Calculated properties

| Formula | Symmetry | System | Functional | Remark | Result |
|---|---|---|---|---|---|
| monoclinic BiInScLaO6 | Pm, No. 6 | - | rSCAN | doubtful: it includes the strain energy of another functional's geometry | E_f -2.51 eV atom⁻¹ |
| tetragonal ZrAl2BaO6 | I-42m, No. 121 | - | r²SCAN | - | mean atomic volume 10.7 A^3/atom |
| Co3Cu2 | Immm | +1.6% uniaxial strain along [100] | LDA | - | mean atomic volume 10.4 A^3/atom |
| trigonal ordered GaTe0.5Se0.5 | P3m1, No. 156 | - | MACE-MPA-0+D3(BJ) (machine-learned potential) | without LO-TO splitting | ω_max(Γ) 272 cm-1 |